Pd<sub>6</sub>Ge<sub>2</sub>S in P-62m, no. 189
functional: MACE-MPA-0 (machine-learned potential)
remark: doubtful: it relaxed to a cell whose proportions differ from the given one's by over 8%
G<sub>Hill</sub>: 21.54 GPa
polycrystalline Young's modulus (Hill): 61.32 GPa
elastic constant C<sub>11</sub>: 180.4 GPa
elastic constant C<sub>12</sub>: 145.4 GPa
elastic constant C<sub>13</sub>: 128.8 GPa
elastic constant C<sub>33</sub>: 123.7 GPa

AlGa<sub>2</sub>As<sub>3</sub> in C222<sub>1</sub>, no. 20
functional: r2SCAN+D4+SOC
remark: doubtful: it includes the strain energy of another functional's geometry
E<sub>f</sub>: -0.5 eV/atom

WPt2Cu in Pmmm
functional: HSE06
N(E) within ~0.2 eV of E<sub>F</sub>: 0.514 states/eV per atom
average band velocity magnitude at E<sub>F</sub>: 5.814 10⁵ m/s
G<sub>Hill</sub>: 114.4 GPa
polycrystalline Young's modulus (Hill): 300.2 GPa
Poisson's ratio (Voigt–Reuss–Hill average): 0.312
polycrystalline longitudinal sound velocity: 4.770 km s⁻¹

IrO2 in P42/mnm, -1% uniaxial strain along [100]
functional: r2SCAN
minimum optical phonon frequency ω<sub>min</sub> at the Γ point (imaginary modes negative): 179.0 cm⁻¹

YZnSi in I41md, on the lattice of LaZnSi
functional: PBEsol
c-axis resistivity scaling figure of merit (ρ<sub>0λ</sub>): 18.20 10⁻¹⁶ Ω m²

ZnK3F6 in No. 2, (001) in-plane biaxial strain of +1.5%
functional: r2SCAN
E(ε) − E(0): 0.529 meV/atom
direction-averaged in-plane stress σ<sub>ip</sub> (positive for tension): 0.334 GPa

La<sub>2</sub>Ba<sub>2</sub>O<sub>2</sub>S<sub>3</sub> in C2/m, no. 12
functional: TM
atomic volume: 25 Å^3/atom

CdPb<sub>4</sub>STe<sub>4</sub> in R-3m, no. 166, +3% uniaxial strain along [1-100], other dimensions held
functional: HSE06
calculated minimum direct band gap: 1.111 eV
E(ε) − E(0): 5.187 meV/atom
uniaxial normal stress (compression negative): 1.594 GPa

Ag5BrI4 in I4/mmm, +2% biaxial strain in the (110) plane
functional: optB88-vdW
atomic volume: 29 Å^3/atom

LiAg in R-3m
functional: r2SCAN
crystal density: 5.865 g/cm3
mean distance to the closest neighbouring atom: 2.795 Å
lattice constant a: 2.894 Å
lattice constant c: 13.44 Å
⟨d⟩ from the Li site to its 12 NNs: 2.845 Å
observed: LiAg (CsCl type, Pm-3m): density 5.99 g/cm³

ZrTa<sub>2</sub>C<sub>3</sub> in P4/nmm, no. 129
functional: r2SCAN
atomic volume: 12 Å^3/atom

Al<sub>2</sub>Sc in P6/mmm, no. 191
functional: LDA
calculated energy gap: 0.0 eV
observed: Al2Sc (C15 (Cu2Mg type), Fd-3m): band gap 0 eV (a metal, no gap)

CuAcSeO<sub>6</sub> in P312, no. 149
functional: mBEEF
atomic volume: 13 Å^3/atom

Pd<sub>6</sub>ZrHf<sub>2</sub>Mg<sub>3</sub> in Immm, no. 71
functional: PET-OMAD-S (machine-learned potential)
minimum optical phonon frequency ω<sub>min</sub> at the Γ point (imaginary modes negative): 50.49 cm⁻¹

wurtzite boron monoarsenide
functional: r2SCAN
Γ-point frequency of the computational cell's topmost phonon branch: 729.3 cm⁻¹

Hg<sub>3</sub>SSe<sub>2</sub> in Cmc2<sub>1</sub>, no. 36
functional: PET-MAD-S 1.6 (machine-learned potential)
K<sub>0</sub>: 49 GPa

PbO<sub>2</sub> (plumbic oxide) in I4/m, no. 87, -4.5% uniaxial strain along [110], other dimensions held
functional: PBEsol
E(ε) − E(0): 9.014 meV/atom
uniaxial normal stress (compression negative): -3.627 GPa

Mg<sub>2</sub>Ni<sub>5</sub>CoC<sub>2</sub> in I4/mmm, no. 139
functional: PBEsol+DMFT
highest long-lived on-site d-electron moment in the paramagnetic (PM) phase: 0.430 μB
largest equal-time local magnetic moment of any d shell: 1.453 μB
mass enhancement m*/m: 1.433

Cu2GeS2Te in Cm
functional: PBE0-1/3+SOC
remark: doubtful
calculated energy gap: 2.3 eV

Ga<sub>2</sub>In<sub>3</sub>P<sub>3</sub>Sb<sub>2</sub> in R3m, no. 160
functional: PBEsol
atomic volume: 27 Å^3/atom

WSCl<sub>4</sub> (tungsten sulfide tetrachloride) in P-1, no. 2, at 0.5 GPa
functional: r2SCAN+D3(BJ)
minimum optical phonon frequency ω<sub>min</sub> at the Γ point (imaginary modes negative): 47.79 cm⁻¹

B<sub>2</sub>PAs in I-42d, no. 122, -3% uniaxial strain along [110]
functional: PBEsol+D3
E(ε) − E(0): 13.37 meV/atom
uniaxial normal stress (compression negative): -11.43 GPa

MoAs<sub>2</sub> (molybdenum diarsenide) in C2/m, no. 12, +6.75% shear strain between [001] and [010]
functional: HISS
calculated energy gap: 0.0 eV
observed: unstrained MoAs2 (C2/m): band gap 0 eV (a metal, no gap)

W<sub>3</sub>Ti in P2/m, no. 10
functional: r2SCAN
electron-phonon coupling parameter: 0.454
electronic mean free path at T = 300 K: 7.122 nm

Na2Li2Cl3Br in P4/mmm
functional: BEEF-vdW
atomic volume: 21 Å^3/atom

Lu<sub>2</sub>Ac<sub>2</sub>Te<sub>5</sub>S in Cm, no. 8, -1.6% biaxial strain in the (010) plane
functional: r2SCAN
calculated energy gap: 0.4 eV

AlInZnTe<sub>4</sub> in I-4, no. 82
functional: PET-MAD-S 1.6 (machine-learned potential)
K<sub>0</sub>: 29 GPa

PbGe<sub>3</sub>Te<sub>8</sub> in P422, no. 89
functional: PET-MAD-S 1.6 (machine-learned potential)
atomic volume: 30 Å^3/atom

beta-cristobalite SiO2 in I-42d, +1.5% shear strain between [110] and [001]
functional: Tersoff (force field)
E(ε) − E(0): 0.413 meV/atom
shearing stress (τ): 0.559 GPa

Nb<sub>7</sub>TaHf in Cm, no. 8
functional: WC
N(E) within ~0.4 eV of E<sub>F</sub>: 1.414 states/eV per atom

Bi<sub>2</sub>SrO<sub>6</sub> in P-31m, no. 162, at 12 GPa
functional: HSE06
calculated minimum direct band gap: 3.186 eV

Ti3TaSn2 in P-3m1
functional: PET-MAD-S 1.6 (machine-learned potential)
elastic constant C<sub>44</sub>: 48.39 GPa
Poisson's ratio (Voigt–Reuss–Hill average): 0.295
polycrystalline longitudinal sound velocity: 4.994 km s⁻¹
polycrystalline transverse sound velocity: 2.691 km s⁻¹
elastic Debye temperature θ<sub>D</sub>: 340.8 K